DFT results

Ge3Si3N8 in C2; PBEsol; static ε_r 10.7
Na2SbPN4 in I-4; PBEsol; static ε_r 10.9
zinc-blende CuCl in F4̄3m; PBEsol (remark: doubtful: differences from other cells or methods may come from unequal k-meshes, smearings or other settings); static ε_r 8.5; vs measured: static permittivity = 7.5 (cubic, point group -43m, 298 K)
Cd₃F₂Br₄ in I4/mmm; r²SCAN; static ε_r 13.5
rock-salt LiBr; r²SCAN; static ε_r 14.5; vs measured: static permittivity = 13.2 (table mostly at 300 K)
Al2PAs in Pmc21; PBE; static ε_r 11.0
ordered CsBr₀.₅Cl₀.₅ in Fm3̄m; PBEsol; static ε_r 8.6
Rb₂TeSe₄ in C2/m; PBEsol (remark: doubtful); static ε_r 16.3
NaAlAsI in Fmmm; PBE; static ε_r 21.5
cubic GaP; PBE; static ε_r 12.9; vs measured: static permittivity = 11.1 (cubic)
Zr3Si3N8 in Pm; PBEsol; static ε_r 13.3
Ba4SeS7 in P1; LDA (remark: doubtful); static ε_r 10.7
Cu3NbSeS3 in R3m; PBE; static ε_r 6.9
Ga₂ScN₃ in Cm; PBE; static ε_r 12.4
ordered Mg₀.₅Zn₀.₅O in Cmmm; PBEsol; static ε_r 7.1
w-BN in P63mc; r²SCAN; static ε_r 6.9; vs measured: BN (phase not stated): static permittivity = 7.1 (298 K, from infrared measurement)